| crystal | system | functional | average distance from indium to the bound phosphoryl oxygen [Å] | mean In–O(aqua) distance [Å] | hydrogen-bond number N_HB (donor: solute, acceptor: outer waters) | hydrogen-bond number N_HB (donor: outer waters, acceptor: solute) |
|---|---|---|---|---|---|---|
| [In(H2P2O7)(H2O)5]⁺ in aqueous solution | octahedral, singlet, ligand bound by 1 phosphoryl O, protonated at phosphoryl O ×2; ligand, in any protonation state: pyrophosphate | B3LYP-D4/C-PCM with 12 explicit outer waters | 2.108 | 2.204 | 10 | 7 |